DFT results

When SiH3N(CH3)2 adsorbed on Co/Si-terminated CoSi(100) precovered with 1.3 iPr-amd per nm² (1.56 nm² cell, iPr-amd: N,N'-diisopropylacetamidinate) is calculated with optB88-vdW//rev-vdW-DF2 (remark: the same calculation in rev-vdW-DF2 missed its lab check on clean surfaces; it may split as it lands), the ΔE_ads (negative for stable adsorption) is -1.20 eV.
When cyclo[C(CH2CH3)(SiCl3)CHCHCHCH] on Si-terminated IrSi(011) (axes b < a < c) is calculated with optB88-vdW//rev-vdW-DF2 (remark: the same calculation in rev-vdW-DF2 missed its lab check), the ΔE_ads (negative for stable adsorption) is -1.81 eV and the formation energy (gas-phase reference states: CH4, SiH4, HCl, H2) is 2.70 eV.
When SiH4 on the (101) surface of α-cristobalite SiO2 carrying 4.9 Cl atoms per nm² (undissociated, 0.61 molecules/nm²) is calculated with HSE06-D3//r2SCAN+rVV10 (remark: not checked against measurements), the binding energy to the surface (negative if bound) is -0.28 eV.
When HCl on AlN(10-10) where each outermost Al holds one NH2 and each outermost N holds one H (undissociated, 1.08 molecules/nm²) is calculated with HSE06-D3//r2SCAN+rVV10 (remark: not checked against measurements; at best metastable, as a reacted form is lower in r2SCAN+rVV10), the binding energy to the surface (negative if bound) is -0.19 eV.